First-principles data

compound; space group; functional; remark; net magnetic moment [μB per atom]
MnGa2O4; Fd-3m; GGA-PBEsol; not the ground state; 0.71